DFT results

Formula; Space group; System; Method; Formation energy [eV]
CdPo; F-43m; neutral cadmium self-interstitial (Cd_i), cadmium-rich, 32 atoms/cell; DFT (PBEsol); 1.3